[r2SCAN] BaPt3 (space group C2/m): unit-cell edge length a = 9.731 angstrom, b = 5.618 angstrom, unit-cell edge length c = 9.501 angstrom
[r2SCAN] Mg-Rh-In compound Mg2Rh3In (space group Cmmm): unit-cell edge length a = 4.417 angstrom, b = 13.25 angstrom, unit-cell edge length c = 3.145 angstrom
[r2SCAN] Cu2ZnAlSe4 (space group I-42m), Ge substituting for Al, 1 in 4: unit-cell edge length a = 5.535 angstrom, unit-cell edge length c = 11.29 angstrom, mean distance between the dopant and its 4 nearest neighbours = 2.417 angstrom, volume change per atom = 0.210 %
[r2SCAN] Ge2MoPt2Si (space group Pmc21): unit-cell edge length a = 3.547 angstrom, b = 9.415 angstrom, unit-cell edge length c = 5.588 angstrom
[HSE06] Mg2ZnS2Se (space group Cmc21), Bi substituting for Zn, 1 in 8: unit-cell edge length a = 12.16 angstrom, b = 7.013 angstrom, unit-cell edge length c = 6.598 angstrom, mean distance between the dopant and its 4 nearest neighbours = 2.856 angstrom, volume change per atom = 2.414 %
[PBEsol] Mn-Co-Sn compound MnCo2Sn (space group Fm-3m), Ga_Sn, 25% Ga doping: unit-cell edge length a = 5.836 angstrom, mean distance between the dopant and its 8 nearest neighbours = 2.455 angstrom, volume change per atom = -3.250 %
[r2SCAN] Ta-W-Cu-Al compound Ta3WCu4Al4 (space group Cm): unit-cell edge length a = 8.461 angstrom, b = 5.001 angstrom, unit-cell edge length c = 7.989 angstrom
[r2SCAN] BrS11Sn6Te4Zr2 (space group Cm): unit-cell edge length a = 13.35 angstrom, b = 8.007 angstrom, unit-cell edge length c = 13.25 angstrom
[r2SCAN] NbW2 (space group Fd-3m), Hf substituting for Nb, 1 in 8: unit-cell edge length a = 7.497 angstrom, mean distance between the dopant and its 16 nearest neighbours = 3.144 angstrom, volume change per atom = 0.490 %
[r2SCAN] Mg2Cd4Se5Te (space group P1), P substituting for Se (site 5 of 5), 1 in 20: unit-cell edge length a = 4.349 angstrom, b = 7.544 angstrom, unit-cell edge length c = 11.46 angstrom, mean distance between the dopant and its 4 nearest neighbours = 2.508 angstrom, volume change per atom = -0.431 %
[PBEsol] ordered Cd0.4Zn0.6Te0.4Se0.6 (space group Cm): unit-cell edge length a = 7.294 angstrom, b = 4.234 angstrom, unit-cell edge length c = 17.58 angstrom, volumetric mass density = 5.639 g/cm3, mean distance to the closest neighbouring atom = 2.539 angstrom, mean bond length at the Te site for 4-fold coordination = 2.682 angstrom
[r2SCAN] Ba-Ag-In compound Ba2Ag6In (space group P-3m1): unit-cell edge length a = 6.406 angstrom, unit-cell edge length c = 6.320 angstrom, volumetric mass density = 7.664 g/cm3, mean distance to the closest neighbouring atom = 2.986 angstrom, shortest interatomic distance = 2.847 angstrom